Computed values

Compound & Symmetry & System & Theory & Volume per atom [Å3/atom] \\
\hline
Ag10InSn & C2/m & -3% biaxial strain in the (001) plane & HSE06 & 18.3 \\